Simulation summary

Formula & Space group & Case & Theory & Remark & Result \\
\hline
CsSnSb & P3m1 & Se substituting for Sb, 1 in 9 & r2SCAN+D3(BJ) & doubtful & total spin magnetic moment of the cell 0.099 μB; maximum spin magnetic moment on a single atom 0.008 μB \\
SrMg4Ge3 & P4/mmm & neutral Ge vacancy (5-fold site), 32-atom cell, from the pure elements & rVV10 & doubtful: it includes the strain energy of another functional's geometry & energy of formation 1.43 eV \\
Mo2STe3 & P3m1 & neutral Te vacancy (site 4 of 6), 36-atom cell & r2SCAN+rVV10 & doubtful & total spin magnetic moment of the cell 0.125 μB; maximum spin magnetic moment on a single atom 0.042 μB \\
Cd$_{3}$ZnSTe$_{3}$ & R3m & - & DFT-PBEsol & doubtful: the gap is so narrow that the bands may be inverted & harmonic mean of the directional hole effective masses 0.126 m_e \\
Ca$_{2}$Ga$_{2}$O$_{5}$ & Ima2 & copper substituting for gallium (6-fold site), site fraction 1/8 & LDA+U & doubtful & calculated widest gap in the density of states around E$_{F}$ 1.372 eV \\
monoclinic aluminium niobate & C2/m & - & HISS & - & calculated widest gap in the density of states around E$_{F}$ 6.063 eV; calculated occupied-unoccupied gap 6.063 eV \\
Zr$_{5}$Ru & P4/mmm & neutral missing ruthenium atom, 24-atom host supercell & DFT-PBEsol & doubtful: the average over energy may be far from the value at the Fermi level itself, and can even change the other way & N(E) within ~0.4 eV of E$_{F}$ 1.154 states/eV per atom \\
Ni$_{3}$Fe$_{3}$Cu$_{2}$ & Cmmm & - & DFT-HSE06 & - & calculated E$_{gap}$ 0.00 eV \\
WIrRh & P2$_{1}$/m & (010)-oriented surface, 8.7 Å slab & DFT-PBEsol & - & N(E) within ~0.2 eV of E$_{F}$ 1.125 states/eV per atom \\
InGa3N2Sb2 & Cm & (010) surface, 9.5 Å film & DFT-HSE06 & - & calculated E$_{g}$ (direct) 0.991 eV \\
Cu5Al & P-62m & (10-10) surface, 3.8 Å film & PET-OMAD-S (machine-learned potential) & - & surface energy γ 1.91 J m⁻² \\
Ti$_{7}$Rh & Immm & (100)-oriented surface, 4.6 Å slab & vdW-DF3-opt2 & - & N(E) within ~0.2 eV of E$_{F}$ 1.717 states/eV per atom \\